First-principles data

Compound	Case	Functional	Work function [eV]
CdI2-type FeBr2	isolated sheet, 2-layer slab	DFT-PBEsol	4.93